DFT results

We ran r²SCAN+rVV10 on the (01-11) surface of 1T-MoS2 (P-3m1) (remark: perhaps lowered by a distortion) and found that its surface energy is 0.30 J/m2.

We ran r²SCAN on CuZn<sub>2</sub>GaTe<sub>4</sub>(210) (P222<sub>1</sub>) and found that its surface energy is 0.35 J/m2.

We ran r²SCAN on Cd<sub>23</sub>PtSe<sub>24</sub>(010) (Cm) (remark: perhaps lowered by a distortion) and found that its surface energy is 0.39 J/m2.

When ordered TiGe<sub>0.25</sub>Si<sub>1.75</sub>(112) (I2<sub>1</sub>2<sub>1</sub>2<sub>1</sub>) is calculated with r²SCAN, the surface energy is 1.76 J/m2.